compound & space group & case & theory & remark & result & observed \\
\hline
Na$_2$CaGeCl$_6$ & R3, No. 146 & -2.25% (0001) biaxial strain, out-of-plane dimension fixed & PBEsol & - & lowest ω$_{opt}$(Γ) (< 0 if imaginary) 73.26 cm-1; average ε$_∞$ 3.405; long-wavelength index of refraction (isotropic average) 1.845; n$_e$ − n$_o$ 0.014 & - \\
Cs$_2$BaSrBi$_2$ & P$\bar{4}$m2, No. 115 & - & PBE0+SOC & - & volume per atom 53 Å³/atom & - \\
AlTe & Fm$\bar{3}$m, No. 225 & uniaxial [001] strain of +1.5%, laterally clamped & vdW-DF-C09 & - & lowest ω$_{opt}$(Γ) (< 0 if imaginary) 89.45 cm-1 & - \\
ScInW$_2$N$_6$ & Pm, No. 6 & - & PET-OMAD-S (machine-learned potential) & - & volume per atom 14 Å³/atom & - \\
Ge$_5$Sn & Imm2, No. 44 & - & PET-OMat-S (machine-learned potential) & - & Tr(κ$_L$)/3 at 300 K 20.51 W/m·K; direction-averaged lattice contribution to the thermal conductivity at 300 K with every element isotopically pure 22.09 W/m·K & - \\
chalcopyrite CuGaTe$_2$ & - & - & HSE06 & - & formation energy from the elements -0.4 eV per atom & formation enthalpy -168.2 kJ/mol \\
LiScNiSi & F$\bar{4}$3m, No. 216 & biaxially strained by +2.4% in the (001) plane & r²SCAN & - & E$_{strained}$ − E$_{unstrained}$ 10.13 meV atom⁻¹; average in-plane stress (σ$_{xx}$ + σ$_{yy}$)/2 (tensile > 0) 4.978 GPa & - \\
Li$_2$LaAlO$_4$ & I$\bar{4}$2m, No. 121 & biaxially strained by +1.6% in the (110) plane & r2SCAN+D3(BJ) & - & static dielectric constant κ 14 & - \\
Ga4PAsSb2 & R3m & - & r2SCAN+rVV10 & - & computed electronic band gap 0.0 eV & - \\
Y$_2$Ag$_4$Ga$_3$Si & Amm2, No. 38 & - & r²SCAN & - & density of states within about 0.4 eV of the Fermi energy 0.376 states/eV per atom; highest phonon frequency at q = 0 for the cell used in the calculation 369.2 cm-1; enthalpy of mixing ΔH$_{mix}$ from the I4/mmm end members YAg$_2$Si$_2$ and YAg$_2$Ga$_2$ -6.305 meV atom⁻¹ & - \\
Mg$_4$S$_2$SeTe & Cm, No. 8 & - & r²SCAN & - & lowest ω$_{opt}$(Γ) (< 0 if imaginary) 75.59 cm-1 & - \\
Ba$_2$RuBO$_6$ & Fm$\bar{3}$m, No. 225 & - & v2-sregTM & not the ground state & magnetic moment per atom 0.3 μB/atom & - \\